## Tl<sub>2</sub>NiAsF<sub>6</sub> (#2)
r2SCAN+U results
effective electron mass at 21° to the [101] direction: 1.7 m0
effective electron mass at 24° to the [11−1] direction: 12 m0
electron effective mass at 18° from the b axis: 13 m0

## BaBe<sub>2</sub>SnCl<sub>8</sub> (#148)
r2SCAN+rVV10 results
electron effective mass in the ab plane: 2.1 m0
m<sub>e</sub>*[001]: 1.4 m0

## Cs<sub>2</sub>MgPo<sub>2</sub> (#72)
r2SCAN+rVV10 results
m<sub>e</sub>*[001]: 0.20 m0
m<sub>e</sub>*[100]: 0.22 m0
effective electron mass in the b direction: 0.23 m0

## Sr<sub>2</sub>NpO<sub>2</sub>N<sub>2</sub> (#139)
r2SCAN meta-GGA results
electron effective mass in the ab plane: 1.1 m0

## Cs<sub>5</sub>PTe (#123)
r2SCAN+rVV10 results
electron effective mass in the ab plane: 0.39 m0
m<sub>e</sub>*[001]: 0.36 m0

## Cs<sub>2</sub>Ge<sub>4</sub>O<sub>7</sub> (#164)
r2SCAN meta-GGA results
electron effective mass in the ab plane: 0.60 m0
m<sub>e</sub>*[001]: 1.9 m0

## Cu5O2(PO4)2 (P-1)
r2SCAN meta-GGA results
electron effective mass at 7° from the b axis: 6.7 m0
effective electron mass at 8° to the a* axis: 11 m0

## Rb3Tl3PbCl8 (R-3m)
r2SCAN+rVV10 results
electron effective mass in the ab plane: 0.47 m0
m<sub>e</sub>*[001]: 1.1 m0

## nickel selenite (#62)
r2SCAN+U results
effective electron mass in the b direction: 3.2 m0
m<sub>e</sub>*[001]: 4.3 m0
m<sub>e</sub>*[100]: 4.7 m0

## InMoOF2 (P4/mmm)
r2SCAN+U results
electron effective mass in the ab plane: 0.63 m0
m<sub>e</sub>*[001]: 0.21 m0

## BaPdTe (I41md)
r2SCAN+rVV10 results
electron effective mass in the ab plane: 0.34 m0
m<sub>e</sub>*[001]: 0.33 m0

## Ba<sub>2</sub>SnTe<sub>2</sub>S<sub>2</sub> (#11)
r2SCAN+rVV10 results
effective mass m<sub>n</sub>* for electrons 2° away from the c axis: 0.16 m0
effective electron mass at 2° to the a* axis: 0.96 m0
effective electron mass in the b direction: 1.2 m0